| Compound | Space group | System | Functional | Remark | Highest-frequency Γ mode without LO–TO splitting [cm-1] |
|---|---|---|---|---|---|
| Bi4MgO8 | P-1 | (001) in-plane biaxial strain of -1% | r2SCAN | without LO-TO splitting | 563 |
| In4P2AsSb | P3m1 | 2 GPa | r2SCAN | without LO-TO splitting | 331 |